DFT results

At the r2SCAN+rVV10 level, Rb$_2$DyBiSe$_4$ (space group P2/m) shows an E$_f$ of -1.48 eV/atom.